Calculations on InGaGe2O7 (space group Imma) with r2SCAN+D3(BJ) (remark: doubtful: the cell and its end members may not have kept one structure) yield an alloy formation enthalpy from the Fd$\bar{3}$m parent compounds In$_{2}$Ge$_{2}$O$_{7}$ and Ga$_{2}$Ge$_{2}$O$_{7}$ of -5.903 meV per atom.